Task: estimate the DD-PBE0 on HSE06 geometries result for silicon incorporated on the nitrogen sublattice in GaN (charge 0, spin 1/2, about C1 symmetry, nucleus: Ga with 4 N at 1.93 to 1.95 Å, 4.94 Å from the atom with the most spin).
Answer: e²qQ/h for ⁶⁹Ga -3.77 MHz and spin-up minus spin-down electron count in the atom's Voronoi cell 0.005 electrons